DFT results

Compound & Case & Theory & Remark & Result \\
\hline
the aqueous cleavage of the Si-Si bond of SiH2(SiH3)-SiH3 (a cluster model of silicon) by OH⁻ & no further explicit waters, etchant at 1 mol/L, associative path & PBE0-D3(BJ)/SMD//B3LYP-D4 & this method missed its lab check; no saddle was found, so a constrained structure stands in for it; with so few waters the separated reactants lie too high, so the etchant seems too reactive & ΔG‡ of TS2 (Si–Si scission, 25 °C) measured from the separated reactants 6.4 kJ mol⁻¹ \\
cleavage of the Si–O bond in Si(OH)3-OH by aqueous HF2⁻ & 6 extra explicit H2O, [etchant] = 1 M, associative pathway & PBE0-D3(BJ)/SMD//B3LYP-D4 & this method missed its lab check; in ωB97M-V/SMD it lies below a neighboring minimum, so is no barrier from that side & TS2 free energy referenced to the free reactants (H-transfer step, T = 25 °C) 34.0 kJ mol⁻¹ \\
aqueous cleavage of the Si-O bond of Si(OH)2-O in the ring Si(OH)2O(SiH2O)3 (a cluster model of SiO2) by HF2⁻ with NH4⁺ & 1 M pre-complexed etchant, +3 explicit H2O, associative route & PBE0-D3(BJ)/SMD//B3LYP-D4 & this method missed its lab check; in ωB97M-V/SMD it lies below a neighboring minimum, so is no barrier from that side & TS2 free energy referenced to the free reactants (H-transfer step, T = 25 °C) 41.9 kJ mol⁻¹ \\
the aqueous cleavage of the Si-Sb bond of Si(OH)3-SbH2 (a cluster model of antimony-doped silicon) by OH⁻ & 3 further explicit waters, etchant at 1 mol/L, associative path & LC-ωPBE-D3(BJ)/SMD//B3LYP-D4 & this method missed its lab check; in ωB97M-V/SMD it lies below a neighboring minimum, so is no barrier from that side & ΔG of TS2 vs. separated reactants (Si–Sb cleavage, 25 °C) 7.6 kJ mol⁻¹ \\
aqueous cleavage of the Si-N bond of Si(OH)2F-NHSiH3 (a cluster model of silicon nitride) by the HO2⁻ anion with its O-O bond intact & 3 extra explicit H2O, [etchant] = 1 M, associative pathway & r2SCAN-D4/SMD//B3LYP-D4 & this method missed its lab check; in ωB97M-V/SMD it lies below a neighboring minimum, so is no barrier from that side & TS2 free energy referenced to the free reactants (H-transfer step, T = 25 °C) -3.3 kJ mol⁻¹ \\
aqueous-phase Si–O bond scission by HF + H3O⁺ in the SiO2 model cluster Si(OSiH3)2F-OSiH3 & 1 M pre-complexed etchant, +3 explicit H2O, associative route & ωB97M-V/SMD//B3LYP-D4 & this method missed its lab check; in ωB97M-V/SMD it lies below a neighboring minimum, so is no barrier from that side & TS2 free energy referenced to the free reactants (H-transfer step, T = 25 °C) 52.4 kJ mol⁻¹ \\
the aqueous cleavage of the Zr-N bond of ZrF3-NHZr(OH)3 (a cluster model of the oxidised surface of a nitride of Zr) by HF2⁻ & 3 further explicit waters, etchant at 1 mol/L, a path on which the metal first binds the new group & r2SCAN-D4/SMD//B3LYP-D4 & this method missed its lab check; includes the metal's uptake of water; the metal may hold too few waters; forms with a further bridge, which can be much lower, were left out & free energy of the second transition state (formation of the Zr–F bond) relative to the isolated reactants at 25 °C -181.2 kJ mol⁻¹; TS3 free energy vs. free reactants (Zr-N bond rupture, 25 °C) -178.5 kJ mol⁻¹ \\
Si-O bond breaking by HF(aq) in SiO2 modeled as a Si(OH)3-OSi(OH)3 cluster & 2 extra explicit H2O, [etchant] = 1 M, associative pathway & PBE0-D3(BJ)/SMD//B3LYP-D4 & this method missed its lab check; in ωB97M-V/SMD it lies below a neighboring minimum, so is no barrier from that side & TS2 free energy referenced to the free reactants (H-transfer step, T = 25 °C) 38.9 kJ mol⁻¹ \\